ordered YTiSn0.75Ge0.25 (No. 107); PET-OMat-S (machine-learned potential); stiffness matrix element C44: 38.85 GPa; Voigt-Reuss-Hill Poisson ratio ν_VRH: 0.287; polycrystalline longitudinal sound velocity: 4.640 km/s; transverse wave speed cT in a polycrystalline solid: 2.537 km/s; Debye temperature from elastic constants: 294.2 K
Sc3NiIn2 (No. 123); PET-OMat-S (machine-learned potential); stiffness matrix element C44: 52.24 GPa; Voigt-Reuss-Hill Poisson ratio ν_VRH: 0.268; polycrystalline longitudinal sound velocity: 4.819 km/s; transverse wave speed cT in a polycrystalline solid: 2.715 km/s; Debye temperature from elastic constants: 329.6 K
NaPbSb (No. 129); PET-OMat-S (machine-learned potential); stiffness matrix element C44: 1.47 GPa; Voigt-Reuss-Hill Poisson ratio ν_VRH: 0.440
ZrRh2Ag (No. 123); PET-OMat-S (machine-learned potential); stiffness matrix element C44: 96.20 GPa; Voigt-Reuss-Hill Poisson ratio ν_VRH: 0.307; polycrystalline longitudinal sound velocity: 5.097 km/s; transverse wave speed cT in a polycrystalline solid: 2.689 km/s; Debye temperature from elastic constants: 353.2 K